First-principles data

When Ba2ZnO3 in C2/c, monoclinic is calculated with HSE06, the static ε_r is 19.6.
When Zn2SnS4 in I-4 is calculated with r²SCANh, the static ε_r is 8.6.
We ran r²SCANh on Tl3NbO4 in P63, hexagonal and found that its static ε_r is 9.7.
When Sr2Al6O11 in Pnnm is calculated with PBE0, the static ε_r is 11.2.